Calculated properties

1. otherwise hydrogen-terminated 4H-SiC(0001̄) surface with steps one bilayer high, reaction Cl* + H* → HCl(g) (recombinative desorption) at an atom of a step's edge and the lower terrace's nearest (Si-Cl and C-H), 2.62 nm² surface cell: RPBE//r2SCAN+rVV10 (remark: r2SCAN+rVV10 missed its lab check on barriers; the saddle may be that of another motion) activation energy 3.79 eV, energy barrier of the reverse surface reaction, from adsorbed products 0.00 eV, overall energy barrier including desorption (largest rise from any state to a later one) 3.90 eV
2. reaction 13/2 Mo(s) + CH3CH(CH3)OH(g) → 3 Mo2C(s) + 1/2 MoO2(s) + 4 H2(g): RPBE//rev-vdW-DF2 (remark: not checked against measurements) ΔE_el for the reaction -0.16 eV, reaction Gibbs energy at 200 °C with all gaseous species at partial pressures of 1 bar -2.52 eV, reaction Gibbs energy at 300 °C with all gaseous species at partial pressures of 1 bar -2.82 eV, reaction Gibbs energy at 400 °C with all gaseous species at partial pressures of 1 bar -3.14 eV
3. Y,F-codoped polar orthorhombic ZrO₂ (Pca2₁) with Y on 3.12% of cation sites and F on 1.56% of anion sites, zero external stress, single Zr₃₁YO₆₃F SQS cell, lowest-lying free (unconstrained) switching path found, 32-f.u. cell: DFT (r2SCAN) (remark: not checked against measurements; its saddle is one of uniform reversal) polarisation switching barrier 39.6 meV per formula unit
4. indium zinc oxide (amorphous, 1 In per 1 Zn), Zn atom (bonded to 4 O; 3.92 Å from the defect) at interstitial H (charge -1; as H on metal; nearest metals Zn at 1.7 Å, Zn at 1.8 Å, In at 2.8 Å, Zn at 2.9 Å and Zn at 3.1 Å): DFT (r2SCAN) (remark: such values missed their lab check; a learned potential made the glass; usually not the lowest form at this charge) ⁶⁷Zn quadrupole coupling C_Q (eQV_zz/h) 24.8 MHz, EFG asymmetry parameter η 0.62
5. Rh(CH₂CHCH₂)(CH₂CHCH)* on the Si-terminated RhSi(011) surface (MnP structure type, axes b < a < c): RPBE//rev-vdW-DF2 (remark: the same calculation in rev-vdW-DF2 missed its lab check; some starts fell apart, so it may be short-lived) energy of formation from Rh(s), CH₄(g) and H₂(g) 6.90 eV
6. interstitial H in amorphous In-Ga-Zn oxide (In:Ga:Zn = 3:2:1), charge -1, as a hydroxyl whose O is bonded to Zn at 2.04 Å, Zn at 2.15 Å, In at 2.51 Å, with the next O 1.73 Å from H: DFT (r2SCAN) (remark: a learned potential made the glass; this method's wavenumbers just missed their lab check) harmonic ν(O-H) 3179 cm-1, bond length d(O-H) 0.993 Å, Bader charge of H 0.59 e
7. attack of HF on Sn(OH)₃-OSn(OH)₂CH₃ (a cluster representing a tin-oxo resist) that breaks the Sn–O bond in water, 3 additional explicit waters, etchant concentration 1 mol/L, via initial coordination of the entering group to the metal: ωB97M-V/SMD//B3LYP-D4 (remark: this method missed its lab check; rough, as its top isn't a saddle; the metal has fewer neighbors than in many solids, so may react far more easily than its film; the metal may hold too few waters; ωB97M-V's barriers on metals are below measured ones; forms with a further bridge, which can be much lower, were left out) ΔG‡ component at 25 °C from the electronic energy in vacuum -3.7 kJ mol⁻¹, contribution of implicit solvation to the free energy of activation at 25 °C 51.5 kJ mol⁻¹, zero-point correction to the Gibbs free energy barrier at 25 °C -5.1 kJ mol⁻¹, thermal enthalpy part of the Gibbs energy barrier at 25 °C 2.3 kJ mol⁻¹, entropy correction (-TΔS) to the Gibbs activation energy at 25 °C -6.8 kJ mol⁻¹
8. [SbF₃(OH)]⁻(aq), singlet, see-saw structure: B3LYP-D4/C-PCM with no outer waters r(O–H) for the most positive H 0.972 Å, ZPE correction 45.5 kJ mol⁻¹, Sb coordination number 4